First-principles data

compound, symmetry, method, remark, hole eff. mass (directional harmonic avg.) [mₑ]
RbKCs2Te2, "P-4m2, no. 115", HSE06, doubtful, 2.098
SnSrBa, "F-43m, no. 216", r2SCAN, -, 0.596